DFT results

With r2SCAN, we obtain for an O atom (bonded to 1 In, 1 Ga and 2 Zn; to 2 In, 1 Ga and 1 Zn without the defect; 3.93 Å from the defect) at an O vacancy holding one H (charge +1; as H on metal; the missing O was bonded to 3 In; nearest metals In at 2.0 Å, In at 2.1 Å, In at 2.3 Å, Zn at 3.1 Å and In at 3.1 Å) in a-InGaZnO₄ (remark: such values missed their lab check; a learned potential made the glass) a quadrupole coupling C_Q of ¹⁷O of -3.88 MHz and a field-gradient asymmetry η of 0.52. Calculations on an O atom (bonded to 3 In at 2.03 to 2.12 Å) in a-In–Ga–Zn–O with cation ratio In:Ga:Zn = 3:2:1 (defect-free, quenched sample 1) with r²SCAN with semicore states (remark: such values missed their lab check; a learned potential made the glass; the sign means little, as η is near 1) yield a quadrupole coupling C_Q of ¹⁷O of 4.94 MHz.